{"formula": "NaAg₂IrCl₆", "sg": "R-3", "xc": "r²SCAN", "mean Bader charge (Na) [e]": 0.89, "mean Bader charge (Ag) [e]": 0.60, "mean Bader charge (Ir) [e]": 1.08, "mean Bader charge (Cl) [e]": -0.53}
{"formula": "Y₂AgAl₃", "sg": "Fmmm", "xc": "r²SCAN", "permittivity at 633 nm (ε1)": -2.6, "permittivity at 633 nm (ε2)": 12}
{"formula": "Sc₂Pt₂GaAl₃", "sg": "Cm", "xc": "r²SCAN", "field gradient Vzz (Ga) [×10²¹ V/m²]": 3.03, "field gradient's asymmetry (Ga)": 0.19, "quadrupole coupling size (Ga) [MHz]": 12.5, "highest NQR line (Ga) [MHz]": 6.29}
{"formula": "K₃SrCd₂Cl₉", "sg": "P-3m1", "xc": "r2SCAN+rVV10", "nearest neighbours (Cd–Cl) [Å]": 2.55, "nearest neighbours (Sr–Cl) [Å]": 2.81, "nearest neighbours (K–Cl) [Å]": 3.29}
{"formula": "Hg₃SiO₂F₆", "sg": "P-3m1", "xc": "r2SCAN+rVV10", "distance to the next valence band [eV]": 0.03}
{"formula": "FrBi(SO4)2", "sg": "R-3", "xc": "r2SCAN shifted to the HSE06 gap", "refractive index at long wavelengths": 1.70, "electronic permittivity": 2.90, "refractive index at 589 nm": 1.73, "birefringence at long wavelengths": 0.011, "birefringence at 589 nm": 0.012, "Abbe number": 42}
{"formula": "Zr₃Pt₃As₄", "sg": "I-43d", "xc": "r²SCAN", "calculated least direct gap with spin-orbit coupling [eV]": 1.33}
{"formula": "RbK₃Br₄", "sg": "Cmmm", "xc": "r2SCAN+rVV10", "energy above hull [meV/atom]": 4, "cohesive energy [eV/atom]": 3.17, "density [g/cm³]": 2.99}
{"formula": "Ti3Au4", "sg": "I4/mmm", "xc": "r²SCAN", "bulk modulus [GPa]": 160}
{"formula": "GeNF", "sg": "Cmc2₁", "xc": "r2SCAN+rVV10", "energy above hull [meV/atom]": 29, "cohesive energy [eV/atom]": 4.46, "density [g/cm³]": 4.63}
{"formula": "Y₂Zn₃Ga₄Al", "sg": "P-4m2", "xc": "r²SCAN", "absorption of a small sphere in water (400 to 700 nm) [μm²/μm³]": 11, "absorption of a small sphere in water (700 to 1350 nm) [μm²/μm³]": 4.2}
{"formula": "Sr₂CuGa₃", "sg": "Fmmm", "xc": "r²SCAN", "states at the Fermi level [per eV per atom]": 0.40}